Calculated properties

* the gas-phase dissociative electron attachment e⁻ + GaBr3(SMe2) → GaBr3⁻ + Me2S: B2GP-PLYP-D3(BJ)//ωB97X-D3(BJ) (remark: not checked against measurements) thermochemical threshold energy at 0 K -0.79 eV
* the gas-phase dissociative electron attachment e⁻ + SiH2(OEt) → SiH2⁻ + OEt: ωB97M-V//ωB97X-D3(BJ) (remark: not checked against measurements; a structure keeps a stray imaginary mode) thermochemical threshold energy at 0 K 2.57 eV
* Cl⁺ fragment ion production via e⁻ + SnCl(NH2) → Sn(NH2) + Cl⁺ + 2e⁻ in the gas phase: B2GP-PLYP-D3(BJ)//ωB97X-D3(BJ) (remark: not checked against measurements) thermochemical threshold energy at 0 K 16.97 eV
* gas-phase dissociative ionization e⁻ + Zr(OMe)4(OH2) → Zr(OMe)4⁺ + H2O + 2 e⁻: B2GP-PLYP-D3(BJ)//ωB97X-D3(BJ) (remark: not checked against measurements) thermochemical threshold energy at 0 K 9.42 eV
* the gas-phase dissociative ionization e⁻ + ZnH(OtBu) → ZnH + OtBu⁺ (rearranged) + 2 e⁻: PBE0-D3(BJ)//ωB97X-D3(BJ) (remark: not checked against measurements) thermochemical threshold energy at 0 K 9.52 eV
* electron-impact dissociative attachment of SiBrI gas forming SiI and Br⁻: PBE0-D3(BJ)//ωB97X-D3(BJ) (remark: not checked against measurements) thermochemical threshold energy at 0 K 0.35 eV
* the gas-phase dissociative electron attachment e⁻ + InMe(NCO) → InMe + NCO⁻: B2GP-PLYP-D3(BJ)//ωB97X-D3(BJ) (remark: not checked against measurements) thermochemical threshold energy at 0 K -0.90 eV
* the gas-phase dissociative ionization e⁻ + IrCl(PF3) → Ir(PF3) + Cl⁺ + 2 e⁻: ωB97M-V//ωB97X-D3(BJ) (remark: not checked against measurements) thermochemical threshold energy at 0 K 16.43 eV